DFT results

## amorphous InGaZnO4 of low density (4.75 g/cm³), Zn atom (bonded to 4 O; 3.06 Å from the defect) at an O vacancy holding one H (charge -1; as H on metal; the missing O was bonded to 1 In, 1 Ga and 1 Zn; nearest metals In at 1.7 Å, Zn at 1.8 Å, Ga at 2.3 Å, In at 3.7 Å and In at 4.2 Å)
LAK on r2SCAN geometries results
remark: such values missed their lab check; a learned potential made the glass; metals trap two of the electrons, and in HSE06 such forms are almost never as stable as charge +1
⁶⁷Zn C_Q: 26.3 MHz